Computed values

| formula | system | functional | remark | IR intensity per cell with the field normal to the surface [km/mol] |
|---|---|---|---|---|
| α-cristobalite SiO2(101) with 4.9 single silanols per nm² | band of the O-H stretch of hydrogen-bonded OH bonded to Si (the lower in wavenumber of 2 such; one mode per cell) at the reacting site after the step O-H* + SiMe3(NC4H8) → O-SiMe2(NC4H8)* + CH4, 1.6 nm² cell | DFT (PBEsol) | not checked against measurements; the product may have lower forms | 1400 |